Calculated properties

1. Mg2Cu3Zn in P4332: r2SCAN phonon-limited resistivity at 300 K along the most conductive direction (r2SCAN, with any spin-orbit correction) 6.17 uOhm cm
2. Ni3As2Se in P63/mmc, spin-orbit: if heavy: r2SCAN phonon-limited resistivity at 300 K along the most conductive direction (r2SCAN, with any spin-orbit correction) 20.04 uOhm cm, resistivity anisotropy ρ_max/ρ_min (r2SCAN, with any spin-orbit correction) 1.08, electrical resistivity due to phonon scattering at 77 K in the Ziman approximation, using r2SCAN with any correction for spin-orbit interaction 3.59 uOhm cm, (1/ρ)(dρ/dT) of the phonon-limited resistivity at 300 K in r2SCAN with any SOC correction 0.357 % per K, Drude momentum relaxation time of electrons at 300 K in r2SCAN, with any spin-orbit coupling correction included 7.2 fs, plasma energy ħω_p calculated with r2SCAN, including any SOC shift 5.67 eV
3. Ru3MoSi4 in R3, no. 146, spin-orbit: if heavy: r2SCAN phonon-limited resistivity at 300 K along the most conductive direction (r2SCAN, with any spin-orbit correction) 102.71 uOhm cm, resistivity anisotropy ρ_max/ρ_min (r2SCAN, with any spin-orbit correction) 1.10, electrical resistivity due to phonon scattering at 77 K in the Ziman approximation, using r2SCAN with any correction for spin-orbit interaction 14.32 uOhm cm, (1/ρ)(dρ/dT) of the phonon-limited resistivity at 300 K in r2SCAN with any SOC correction 0.380 % per K, Drude momentum relaxation time of electrons at 300 K in r2SCAN, with any spin-orbit coupling correction included 7.6 fs, plasma energy ħω_p calculated with r2SCAN, including any SOC shift 2.42 eV
4. VMo2 in P-3m1, spin-orbit: if heavy: r2SCAN phonon-limited resistivity at 300 K along the most conductive direction (r2SCAN, with any spin-orbit correction) 4.46 uOhm cm, resistivity anisotropy ρ_max/ρ_min (r2SCAN, with any spin-orbit correction) 1.31, electrical resistivity due to phonon scattering at 77 K in the Ziman approximation, using r2SCAN with any correction for spin-orbit interaction 0.48 uOhm cm, (1/ρ)(dρ/dT) of the phonon-limited resistivity at 300 K in r2SCAN with any SOC correction 0.395 % per K, Drude momentum relaxation time of electrons at 300 K in r2SCAN, with any spin-orbit coupling correction included 18.6 fs, plasma energy ħω_p calculated with r2SCAN, including any SOC shift 7.05 eV
5. Zr3B3N in R-3m, no. 166, spin-orbit: if heavy: r2SCAN phonon-limited resistivity at 300 K along the most conductive direction (r2SCAN, with any spin-orbit correction) 22.50 uOhm cm, resistivity anisotropy ρ_max/ρ_min (r2SCAN, with any spin-orbit correction) 1.43, electrical resistivity due to phonon scattering at 77 K in the Ziman approximation, using r2SCAN with any correction for spin-orbit interaction 2.17 uOhm cm, (1/ρ)(dρ/dT) of the phonon-limited resistivity at 300 K in r2SCAN with any SOC correction 0.448 % per K, Drude scattering time τ at 300 K 16.9 fs, Drude plasma frequency calculated with r2SCAN 3.40 eV
6. B1 InP: r2SCAN phonon-limited resistivity at 300 K along the most conductive direction (r2SCAN, with any spin-orbit correction) 40.39 uOhm cm
7. Pd2Li in R-3m, no. 166, spin-orbit: if heavy: r2SCAN phonon-limited resistivity at 300 K along the most conductive direction (r2SCAN, with any spin-orbit correction) 4.08 uOhm cm, resistivity anisotropy ρ_max/ρ_min (r2SCAN, with any spin-orbit correction) 3.45, electrical resistivity due to phonon scattering at 77 K in the Ziman approximation, using r2SCAN with any correction for spin-orbit interaction 0.88 uOhm cm, (1/ρ)(dρ/dT) of the phonon-limited resistivity at 300 K in r2SCAN with any SOC correction 0.362 % per K, Drude scattering time τ at 300 K 22.1 fs, Drude plasma frequency calculated with r2SCAN 6.43 eV
8. ScSi in I41/amd, no. 141, spin-orbit: if heavy: r2SCAN phonon-limited resistivity at 300 K along the most conductive direction (r2SCAN, with any spin-orbit correction) 33.72 uOhm cm, resistivity anisotropy ρ_max/ρ_min (r2SCAN, with any spin-orbit correction) 1.47, electrical resistivity due to phonon scattering at 77 K in the Ziman approximation, using r2SCAN with any correction for spin-orbit interaction 3.05 uOhm cm, (1/ρ)(dρ/dT) of the phonon-limited resistivity at 300 K in r2SCAN with any SOC correction 0.409 % per K, Drude scattering time τ at 300 K 15.1 fs, Drude plasma frequency calculated with r2SCAN 2.93 eV
9. Zr2Sc3N5 in R-3m, no. 166, spin-orbit: if heavy: r2SCAN phonon-limited resistivity at 300 K along the most conductive direction (r2SCAN, with any spin-orbit correction) 14.34 uOhm cm, resistivity anisotropy ρ_max/ρ_min (r2SCAN, with any spin-orbit correction) 2.03, phonon-limited electrical resistivity at 77 K from the Ziman formula 0.89 uOhm cm, (1/ρ)(dρ/dT) of the phonon-limited resistivity at 300 K in r2SCAN with any SOC correction 0.479 % per K, Drude momentum relaxation time of electrons at 300 K in r2SCAN, with any spin-orbit coupling correction included 10.0 fs, plasma energy ħω_p calculated with r2SCAN, including any SOC shift 5.32 eV
10. TiScB4 in P6/mmm, no. 191, spin-orbit: if heavy: r2SCAN phonon-limited resistivity at 300 K along the most conductive direction (r2SCAN, with any spin-orbit correction) 6.75 uOhm cm, resistivity anisotropy ρ_max/ρ_min (r2SCAN, with any spin-orbit correction) 1.18, electrical resistivity due to phonon scattering at 77 K in the Ziman approximation, using r2SCAN with any correction for spin-orbit interaction 0.16 uOhm cm, phonon-limited (1/ρ)(dρ/dT) at T = 300 K 0.561 % per K, Drude momentum relaxation time of electrons at 300 K in r2SCAN, with any spin-orbit coupling correction included 24.2 fs, plasma energy ħω_p calculated with r2SCAN, including any SOC shift 5.33 eV
11. beta-brass (CuZn) in Pm-3m, spin-orbit: if heavy: r2SCAN phonon-limited resistivity at 300 K along the most conductive direction (r2SCAN, with any spin-orbit correction) 3.93 uOhm cm, resistivity anisotropy ρ_max/ρ_min (r2SCAN, with any spin-orbit correction) 1.00, electrical resistivity due to phonon scattering at 77 K in the Ziman approximation, using r2SCAN with any correction for spin-orbit interaction 0.73 uOhm cm, (1/ρ)(dρ/dT) of the phonon-limited resistivity at 300 K in r2SCAN with any SOC correction 0.352 % per K, Drude momentum relaxation time of electrons at 300 K in r2SCAN, with any spin-orbit coupling correction included 12.8 fs, plasma energy ħω_p calculated with r2SCAN, including any SOC shift 9.87 eV
12. Zn3Pd7 in P4/mmm, no. 123, spin-orbit: if heavy: r2SCAN phonon-limited resistivity at 300 K along the most conductive direction (r2SCAN, with any spin-orbit correction) 3.12 uOhm cm, resistivity anisotropy ρ_max/ρ_min (r2SCAN, with any spin-orbit correction) 1.52, electrical resistivity due to phonon scattering at 77 K in the Ziman approximation, using r2SCAN with any correction for spin-orbit interaction 0.61 uOhm cm, (1/ρ)(dρ/dT) of the phonon-limited resistivity at 300 K in r2SCAN with any SOC correction 0.354 % per K, Drude momentum relaxation time of electrons at 300 K in r2SCAN, with any spin-orbit coupling correction included 37.1 fs, plasma energy ħω_p calculated with r2SCAN, including any SOC shift 6.12 eV
13. Zr2YN3 in I4/mmm, no. 139: r2SCAN phonon-limited resistivity at 300 K along the most conductive direction (r2SCAN, with any spin-orbit correction) 21.05 uOhm cm
14. GaTi4C3 MAX phase, spin-orbit: if heavy: r2SCAN phonon-limited resistivity at 300 K along the most conductive direction (r2SCAN, with any spin-orbit correction) 13.97 uOhm cm, resistivity anisotropy ρ_max/ρ_min (r2SCAN, with any spin-orbit correction) 5.47, electrical resistivity due to phonon scattering at 77 K in the Ziman approximation, using r2SCAN with any correction for spin-orbit interaction 2.35 uOhm cm, (1/ρ)(dρ/dT) of the phonon-limited resistivity at 300 K in r2SCAN with any SOC correction 0.420 % per K, Drude momentum relaxation time of electrons at 300 K in r2SCAN, with any spin-orbit coupling correction included 26.1 fs, plasma energy ħω_p calculated with r2SCAN, including any SOC shift 3.13 eV
15. Be15Pd2Li in P3m1, no. 156: r2SCAN phonon-limited resistivity at 300 K along the most conductive direction (r2SCAN, with any spin-orbit correction) 22.48 uOhm cm
16. CdSc3O in Pm-3m, no. 221, spin-orbit: if heavy: r2SCAN phonon-limited resistivity at 300 K along the most conductive direction (r2SCAN, with any spin-orbit correction) 23.52 uOhm cm, resistivity anisotropy ρ_max/ρ_min (r2SCAN, with any spin-orbit correction) 1.00, electrical resistivity due to phonon scattering at 77 K in the Ziman approximation, using r2SCAN with any correction for spin-orbit interaction 1.99 uOhm cm, (1/ρ)(dρ/dT) of the phonon-limited resistivity at 300 K in r2SCAN with any SOC correction 0.412 % per K, Drude momentum relaxation time of electrons at 300 K in r2SCAN, with any spin-orbit coupling correction included 24.7 fs, Drude plasma frequency calculated with r2SCAN 2.90 eV